DFT results

A Ge atom occupying an Al lattice site in tetragonal ordered Mg0.5Zn0.5Al2S4 [I-4m2] (1 in 8) was studied in PBEsol, where its energy of substitution equals 2.52 eV.
Within optB88-vdW, a Li atom occupying a Mg lattice site in rhombohedral MgGaInO4 [R3m] (1 in 4) (remark: doubtful: it includes the strain energy of another functional's geometry) is found to have an energy of substitution of 3.87 eV.
Si substituting for In in Mo6InAs [Pm-3] (1 in 4) was studied in PET-OMAD-S (machine-learned potential), where its energy of substitution equals -2.10 eV.
Within LDA, a B atom occupying a C lattice site (next to 4 Ti and 2 W) in triclinic Ti5WC6 [P-1] (1 in 18) is found to have an energy of substitution of 0.44 eV.
Within PET-OMAD-S (machine-learned potential), B substituting for C in Pb2CGe [R3m] (1 in 7) is found to have an energy of substitution of -1.41 eV.
Within SevenNet-l3i5 (machine-learned potential), an Au atom occupying a Cu lattice site in hexagonal CuCaP [P63/mmc] (1 in 8) is found to have an energy of substitution of -0.01 eV.
A substitutional P dopant in a sheet of C (1 in 32) was studied in PBEsol (remark: doubtful), where its energy of substitution equals 2.99 eV.
Within MACE-MPA-0 (machine-learned potential), a Lu atom occupying a Hf lattice site (6-fold site) in trigonal ordered HfSSe0.5Te0.5 [P3m1] (1 in 8) (remark: doubtful: it includes the strain energy of another functional's geometry) is found to have an energy of substitution of -0.29 eV.
Within MACE-MPA-0 (machine-learned potential), a B atom occupying a Ga lattice site in trigonal ordered In0.5Ga0.5N [P3m1] (1 in 9) is found to have an energy of substitution of 1.46 eV.
A Ni atom occupying a Mn lattice site in AlB2-type MnB2 (1 in 8) was studied in vdW-DF-cx (remark: doubtful: it includes the strain energy of another functional's geometry), where its energy of substitution equals 1.61 eV.
C substituting for N (site 2 of 2) in beta-Si3N4 [P63/m] (1 in 16) was studied in SevenNet-l3i5+D3(BJ) (machine-learned potential), where its energy of substitution equals 3.83 eV.
A Fe atom occupying an Ir lattice site in hexagonal Ir3ThB2 [P6/mmm] (1 in 18) was studied in MACE-MPA-0 (machine-learned potential), where its energy of substitution equals 0.71 eV.
A Pb atom occupying a Bi lattice site in a sheet of BiSbS3 (1 in 4) was studied in r2SCAN, where its energy of substitution equals 0.29 eV.
A Pb atom occupying an As lattice site in tetragonal CdPd5As [P4/mmm] (1 in 4) was studied in LDA (remark: doubtful: it includes the strain energy of another functional's geometry), where its energy of substitution equals 1.84 eV.
Within WC, a Cl atom occupying a Ga lattice site (next to 2 Ge) in rhombohedral Ga13Ge2 [R-3m] (1 in 26) (remark: doubtful: it includes the strain energy of another functional's geometry) is found to have an energy of substitution of -1.11 eV.
Pb substituting for Sb in AuSb2 [Pa-3] (1 in 16) was studied in PBEsol (remark: doubtful: it includes the strain energy of another functional's geometry), where its energy of substitution equals 0.13 eV.